[DFT (r2SCAN)] InGaZnO₄ with an amorphous structure, Ga atom (bonded to 4 O; 3.12 Å from the defect) at an O vacancy holding one H (charge +1; as H on metal; the missing O was bonded to 1 In, 2 Ga and 1 Zn; nearest metals Ga at 1.8 Å, Zn at 2.1 Å, In at 2.3 Å, Ga at 2.3 Å and Ga at 3.4 Å) (remark: not checked against measurements; a learned potential made the glass; without the cell's charged background, about 0.2 eV higher per unit of positive charge; with the core hole its sign may differ): Ga 1s binding energy shift in the initial-state approximation, relative to the Ga mean in the pristine film = -0.22 eV, ΔEB(Ga 1s, initial state) with respect to the same site in the defect-free cell = 0.20 eV